{"compound": "Pd3Co2Au4Sb3", "space_group": "P3m1", "method": "DFT (PBE)", "near-Fermi-level density of states (DOS, window half-width ≈ 0.4 eV) [states/eV per atom]": 0.768, "near-EF spin polarization [%]": -39.43, "largest single-site spin moment (m_max) [Bohr magnetons]": 2.045}
{"compound": "Sc3Co2Si3", "space_group": "Cmcm", "system": "at 2.5 GPa", "method": "DFT (PBEsol)", "near-Fermi-level density of states (DOS, window half-width ≈ 0.4 eV) [states/eV per atom]": 0.668}
{"compound": "W2MoReSe8", "space_group": "Pm", "method": "PBE+D3(BJ)", "near-Fermi-level density of states (DOS, window half-width ≈ 0.4 eV) [states/eV per atom]": 0.317}
{"compound": "Ti2Ni2GeSi", "space_group": "P21/m", "system": "+1% biaxial strain in the (010) plane", "method": "SCAN", "remark": "doubtful: the average over energy may be far from the value at the Fermi level itself, and can even change the other way", "near-Fermi-level density of states (DOS, window half-width ≈ 0.4 eV) [states/eV per atom]": 0.485}
{"compound": "Zr3HfN4", "space_group": "P-3m1", "system": "P-3m1-type order, 25% pairs of dissimilar atoms", "method": "WC", "near-Fermi-level density of states (DOS, window half-width ≈ 0.4 eV) [states/eV per atom]": 0.274}
{"compound": "Sn2CoFe", "space_group": "P6/mmm", "system": "+3.6% (0001) biaxial strain", "method": "DFT (PBE)", "near-Fermi-level density of states (DOS, window half-width ≈ 0.4 eV) [states/eV per atom]": 0.863, "near-EF spin polarization [%]": -11.71, "largest single-site spin moment (m_max) [Bohr magnetons]": 2.150, "average in-plane normal stress (+ tensile, − compressive) [GPa]": 7.705}
{"compound": "TaSi3C4", "space_group": "P3m1", "system": "-0.8% [11-20] uniaxial strain", "method": "DFT (PBEsol)", "near-Fermi-level density of states (DOS, window half-width ≈ 0.4 eV) [states/eV per atom]": 0.158, "energy relative to the unstrained structure [meV per atom]": 1.005, "uniaxial stress (tension positive) [GPa]": -3.125}
{"compound": "VSeTe", "space_group": "P3m1", "system": "on the lattice of MoSeTe", "method": "PBE+D3(BJ)", "near-Fermi-level density of states (DOS, window half-width ≈ 0.4 eV) [states/eV per atom]": 0.584, "near-EF spin polarization [%]": -23.35, "largest single-site spin moment (m_max) [Bohr magnetons]": 0.870}
{"compound": "vanadium(IV) oxide(B)", "space_group": "C2/m", "system": "-1% [100] uniaxial strain", "method": "vdW-DF-cx", "near-Fermi-level density of states (DOS, window half-width ≈ 0.4 eV) [states/eV per atom]": 0.417, "near-EF spin polarization [%]": 86.94, "largest single-site spin moment (m_max) [Bohr magnetons]": 1.098}
{"compound": "Hf2Se3Te", "space_group": "P-3m1", "system": "P3m1-type order, 12% pairs of dissimilar atoms", "method": "rev-vdW-DF2", "near-Fermi-level density of states (DOS, window half-width ≈ 0.4 eV) [states/eV per atom]": 0.179}
{"compound": "AuGaGeTe4", "space_group": "Ama2", "method": "DFT (PBEsol)", "near-Fermi-level density of states (DOS, window half-width ≈ 0.4 eV) [states/eV per atom]": 0.498}
{"compound": "Ti3C2Ge MAX phase", "method": "DFT-LDA", "near-Fermi-level density of states (DOS, window half-width ≈ 0.4 eV) [states/eV per atom]": 0.296}
{"compound": "W2Ta2Ge3Si5", "space_group": "Pm", "method": "DFT (PBEsol)", "near-Fermi-level density of states (DOS, window half-width ≈ 0.4 eV) [states/eV per atom]": 0.257}
{"compound": "MoWN2", "space_group": "R3", "method": "r2SCAN meta-GGA", "near-Fermi-level density of states (DOS, window half-width ≈ 0.4 eV) [states/eV per atom]": 0.433}
{"compound": "PdMnSbBi", "space_group": "P3m1", "system": "+1.5% (0001) biaxial strain", "method": "DFT (PBEsol)", "near-Fermi-level density of states (DOS, window half-width ≈ 0.4 eV) [states/eV per atom]": 0.633, "largest single-site spin moment (m_max) [Bohr magnetons]": 3.446, "energy relative to the unstrained structure [meV per atom]": 2.463, "average in-plane normal stress (+ tensile, − compressive) [GPa]": 1.222}
{"compound": "Ta2NbN3", "space_group": "Imm2", "system": "-1.5% uniaxial strain along [010]", "method": "DFT (PBE)", "near-Fermi-level density of states (DOS, window half-width ≈ 0.4 eV) [states/eV per atom]": 0.087}
{"compound": "VWZr2O8", "space_group": "Cmmm", "system": "-0.5% (001) biaxial strain", "method": "r2SCAN meta-GGA", "near-Fermi-level density of states (DOS, window half-width ≈ 0.4 eV) [states/eV per atom]": 0.302, "near-EF spin polarization [%]": 70.65, "largest single-site spin moment (m_max) [Bohr magnetons]": 1.925, "energy relative to the unstrained structure [meV per atom]": 0.675, "average in-plane normal stress (+ tensile, − compressive) [GPa]": -1.741}
{"compound": "SnTaBa2O6", "space_group": "P4/mmm", "method": "DFT (PBEsol)", "near-Fermi-level density of states (DOS, window half-width ≈ 0.4 eV) [states/eV per atom]": 0.151}
{"compound": "Sn6Re6Lu", "space_group": "P6/mmm", "method": "DFT (PBE)", "near-Fermi-level density of states (DOS, window half-width ≈ 0.4 eV) [states/eV per atom]": 0.796}
{"compound": "CuSe", "space_group": "Cmcm", "method": "r2SCAN meta-GGA", "near-Fermi-level density of states (DOS, window half-width ≈ 0.4 eV) [states/eV per atom]": 0.352}
{"compound": "Ag3InO2", "space_group": "Pmma", "method": "LAK", "near-Fermi-level density of states (DOS, window half-width ≈ 0.4 eV) [states/eV per atom]": 0.127}
{"compound": "WV3Se6Te2", "space_group": "P3m1", "system": "on the lattice of WMo3Se6Te2", "method": "DFT (PBEsol)", "near-Fermi-level density of states (DOS, window half-width ≈ 0.4 eV) [states/eV per atom]": 0.488, "near-EF spin polarization [%]": -15.97, "largest single-site spin moment (m_max) [Bohr magnetons]": 0.748}
{"compound": "ReSTe", "space_group": "P3m1", "method": "DFT-LDA", "near-Fermi-level density of states (DOS, window half-width ≈ 0.4 eV) [states/eV per atom]": 0.709}
{"compound": "ZrCo6Ge6", "space_group": "P6/mmm", "system": "+1.5% biaxial strain in the (0001) plane", "method": "r2SCAN meta-GGA", "near-Fermi-level density of states (DOS, window half-width ≈ 0.4 eV) [states/eV per atom]": 0.633}